DFT results

Calculations on Tl-substituted 4H-SiC (P63mc, 2.78% of C atoms replaced, dopant density 1.3×10²¹ cm⁻³) (periodic array of neutral dopants, site beside 4 Si (hexagonal), at the undoped r2SCAN lattice, site symmetry 3m, no spin-orbit coupling) with TASK on r2SCAN geometries (remark: not checked against measurements; another form is close in energy, and other methods may prefer it) yield a calculated mean energy of the minority-spin Tl p level in the gap (above the valence band edge) of 1.82 eV, a calculated bottom of the minority-spin Tl p level in the gap (above the valence band edge) of 1.28 eV, a calculated top of the minority-spin Tl p level in the gap (above the valence band edge) of 2.59 eV, a filling of the minority-spin Tl p level in the gap of 74 % and a share on Tl of the minority-spin Tl p level in the gap of 32 %.